Computed values

AM05 gives ZrPtGe (F-43m) a frequency of the lowest Γ-point optical mode (negative values denote imaginary frequencies) of 182.9 1/cm.
GGA-PBEsol predicts that a nanosheet of TiSe2 has a density of states N(E) averaged over approximately EF ± 0.2 eV of 0.281 states/eV per atom.
DFT-LDA predicts that a nanosheet of InS (uniaxially strained in-plane by +3.2%, normal to a shortest lattice vector, remaining dimensions unchanged) has an IP of 6.46 eV.
PET-OMat-S (machine-learned potential) gives Mn3Co (P4/mmm) a GH of 60.86 GPa, a Hill-averaged Young's modulus of 159.1 GPa, an elastic stiffness c11 of 268.8 GPa, an elastic stiffness c12 of 55.15 GPa, an elastic stiffness c13 of 114.5 GPa and an elastic stiffness c33 of 151.5 GPa.